Computed values

## rhombohedral MnMo2O7 in R-3, no. 148
PBE+U results
remark: the magnetic order is undecided
magnetic moment: 0.0 μB per atom

## RbVCl3 in P63/mmc
hybrid DFT (HSE06) results
theoretical least direct gap: 4.43 eV